Calculated properties

Q: What does DFT-r2SCAN give for As on O's site in monoclinic HfO2 (P21/c) (on the O site with 3 Hf neighbours at a mean 2.08 Å, net spin 0 μB at charge +3 and 1 μB at charge +2, in a metastable form at charge +3) (remark: it has rearranged away from the named sites; one charge is never the lowest (negative U); such values missed their lab check)?
A: The emission width at 0 K (electron capture at charge +3) is 0.45 eV.

Q: What does DD-r²SCAN give for a substitutional Pt impurity (Pt_{Si}) in diamond cubic Si (net spin 1 μB at charge +1 and 0 μB at charge 0) (remark: the spin is unsure; such values missed their lab check)?
A: The emission width at 0 K (hole capture at charge 0) is 0.11 eV.